Ta4Nb5V [#123] / r²SCAN / principal EFG component V_zz at the V site -0.58 ×10²¹ V/m² / V-site field-gradient asymmetry parameter 0.00 / V NQCC (absolute value) 0.731 MHz / V NQR frequency ν_NQR (highest line) 0.157 MHz